We ran HISS on the (11-20) Zn2SrF6 surface in P-31m (film thickness 5.3 Å) and found that its computed energy band gap is 8.00 eV.
When the (110) surface of IrRh3 in Pmmm (8.8 Å film) is calculated with HSEsol+SOC, the computed energy band gap is 0.00 eV.